Simulation summary

* Fr2ScAgCl6 [I4/mmm], S substituting for Cl, 1 in 18: r2SCAN0 (remark: doubtful: the run may have ended in a false, metastable or unconverged electronic or spin state) calculated widest gap near the Fermi level 3.781 eV, calculated gap between filled and empty levels 0.000 eV, largest spin moment on one atom 0.730 μB
* orthorhombic Cd2OS [Cmc21], neutral vacant S site (VS), 32 atoms per supercell: HSE06 calculated widest gap near the Fermi level 1.651 eV, calculated gap between filled and empty levels 1.651 eV
* ZrSiO4 [I41/amd], Bi substituting for Si, 1 in 8: PBEsol calculated widest gap near the Fermi level 2.527 eV, calculated gap between filled and empty levels 0.357 eV; vs observed: undoped ZrSiO4 (body-centred tetragonal, I41/amd): band gap 6.5 eV (approximate)
* rhombohedral Sc2InGaN4 [R3m], Hg dopant on an In site (HgIn), sublattice concentration 1/4: r2SCAN calculated widest gap near the Fermi level 1.010 eV, calculated gap between filled and empty levels 0.000 eV